With G0W0's levels and their symmetry (from r²SCAN, with HSE06's spin-orbit coupling), we obtain for MgPdTe in F-43m (start: r²SCAN) a margin of the class by G0W0 of 0.59 eV and an inversion energy by G0W0 (negative if inverted) of -1.48 eV.
Calculations on In₅KS₈ in C2/m with r²SCAN yield a volume of 24.0 Å³/atom.
With r²SCAN, we obtain for ZnRu₂Ba₂Sb₄ in P4̄2₁m a density of 6.57 g/cm³, an energy above competing phases of 145 meV/atom, a cohesive energy of 3.70 eV/atom and a states at Fermi level of 0.40 per eV per atom.
Calculations on Ru₂PdO₄ in P1 with r²SCAN yield a volume of 11.9 Å³/atom.
Calculations on Fe₅NaO₈ in Cm with r²SCAN+U yield a net moment of 0.00 μB/atom.
With r²SCAN, we obtain for BeMnF6 in P21/c a calculated band gap of 2.81 eV.
Calculations on Cu₄TbAg₄K₃Rb₂F₃₂ in P4 with HSE06 (remark: 4f moments left out) yield a net moment of 0.00 μB/atom.
With G0W0 with spin-orbit coupling, we obtain for W₇Se₁₀S₁₂ in P1 a calculated band gap of 2.03 eV.
With r²SCAN+U, we obtain for Ni₂Y₂O₅ in Pnma a net moment of 0.00 μB/atom.
Calculations on IrSr₃O₅ in Pnnm with r²SCAN yield a calculated band gap of 0.00 eV.
Calculations on Sc₂Ge in I4/mmm with r²SCAN yield a density of 4.34 g/cm³, a cohesive energy of 4.74 eV/atom and a states at Fermi level of 0.722 per eV per atom.
With r²SCAN, we obtain for MnCu2 in Pmma a volume of 12.4 Å³/atom.